DFT results

Calculations on K3VCl6 in P21/c, monoclinic with r²SCAN+U+rVV10 yield an average QTAIM atomic volume of K of 21.0 Å^3, an average QTAIM atomic volume of V of 9.3 Å^3 and an average QTAIM atomic volume of Cl of 33.4 Å^3. With r²SCAN+rVV10, we obtain for Tl3Cr2PuSe6 in C2/m, monoclinic an average QTAIM atomic volume of Tl of 28.8 Å^3, an average QTAIM atomic volume of Cr of 11.3 Å^3, an average QTAIM atomic volume of Pu of 20.8 Å^3 and an average QTAIM atomic volume of Se of 28.5 Å^3. With r2SCAN, we obtain for Co2GaGe in P4/mmm, tetragonal an average QTAIM atomic volume of Co of 11.5 Å^3, an average QTAIM atomic volume of Ga of 11.8 Å^3 and an average QTAIM atomic volume of Ge of 12.5 Å^3. With r²SCAN+rVV10, we obtain for Pb(SCN)2 in C2/c, monoclinic an average QTAIM atomic volume of Pb of 22.1 Å^3, an average QTAIM atomic volume of C of 10.1 Å^3, an average QTAIM atomic volume of N of 17.1 Å^3 and an average QTAIM atomic volume of S of 25.8 Å^3.